HSE06 gives a Cr dopant on a Ca site in α-calcium fluoride (remark: this charge state isn't settled) a closest chromium–fluorine distance, charge state +3 of 1.83 angstrom, a Cr displacement from the ideal lattice site, charge state +3 of 0.21 angstrom, a closest chromium–fluorine distance, charge state +2 of 1.84 angstrom, a Cr displacement from the ideal lattice site, charge state +2 of 0.26 angstrom, a closest chromium–fluorine distance, charge state +1 of 1.96 angstrom and a Cr displacement from the ideal lattice site, charge state +1 of 0.00 angstrom.